DFT results

Crystal	Case	Theory	Remark	Result
3C-carborundum	B in an interstitial position, charge state +1, free-carrier scattering neglected, defect concentration 1 × 10²⁰ cm⁻³	PBEsol (partly with r2SCAN force constants) + T-matrix and Boltzmann transport	the same calculation in r2SCAN missed its lab check on dopants that give free carriers; the defect's scattering is probably a little low; from a small supercell, whose images affect the defect strongly	average defect scattering rate of 2 THz phonons from the force-constant difference alone 0.085 ns⁻¹; average defect scattering rate of 3 THz phonons from the force-constant difference alone 0.49 ns⁻¹; average defect scattering rate of 4 THz phonons from the force-constant difference alone 1.9 ns⁻¹; average defect scattering rate of 6 THz phonons from the force-constant difference alone 21 ns⁻¹; average defect scattering rate of 8 THz phonons from the force-constant difference alone 93 ns⁻¹; average defect scattering rate of 12 THz phonons from the force-constant difference alone 99 ns⁻¹
pristine (100) surface of TiN	reaction Mo(cht)(CO)3 → C10H7MoO3* + H* (by C-H scission, on the surface's metal atoms; Mo(cht)(CO)3 = tricarbonyl(cycloheptatriene)molybdenum) at a full inhibitor layer of butanethiol (bound by BuSH → C4H9S* + ½ H2; 5.6 per nm²), less one molecule per cell,, surface cell area 1.78 nm², p = 10 Pa	transition-state theory on r2SCAN+rVV10	not checked against measurements; from a constrained structure, not a true saddle; the inhibitors move aside, over an unknown barrier; the reference layer relaxed to a lower form; with estimated vibrations	log10 of the pre-exponential factor for the reaction from the adsorbed state in s⁻¹ at 250 °C 10.8; log10 of the rate constant from the adsorbed state in s⁻¹ at 250 °C -20.8